Calculated properties

- LuLa3O6 (Pm): r2SCAN theoretical widest gap near the Fermi level 4.194 eV, theoretical gap between filled and empty levels 4.194 eV